First-principles data

[PBEsol] Ta2NbMo3 (R-3m): resistivity ρ at 300 K = 34.5 μΩ·cm
[r2SCAN] δ-HfN: resistivity ρ at 300 K = 15.6 μΩ·cm [measured: resistivity 33 μΩ cm (cubic, 298 K)]
[r2SCAN] Mo4Ta3 (R3m): resistivity ρ at 300 K = 6.3 μΩ·cm
[r2SCAN] Ni2ScP2 (P-3m1): resistivity ρ at 300 K = 30.5 μΩ·cm
[PBEsol] Hf2NSe (R3m): resistivity ρ at 300 K = 53.0 μΩ·cm
[r2SCAN] ZrNb2AlC2 (P63/mmc): resistivity ρ at 300 K = 19.3 μΩ·cm
[PBEsol] Hf2CSn (R3m): resistivity ρ at 300 K = 14.0 μΩ·cm
[r2SCAN] V2Pd (P4/nmm): resistivity ρ at 300 K = 24.6 μΩ·cm
[r2SCAN] W4TiSc (F-43m): resistivity ρ at 300 K = 17.6 μΩ·cm
[PBEsol] CuNi (P-6m2): resistivity ρ at 300 K = 4.0 μΩ·cm
[r2SCAN] TiRu5Si4 (P4/mmm): resistivity ρ at 300 K = 11.5 μΩ·cm
[PBEsol] Zr2TiSi2 (P4/mbm), lattice fixed to that of TiTa2Si2: resistivity ρ at 300 K = 30.2 μΩ·cm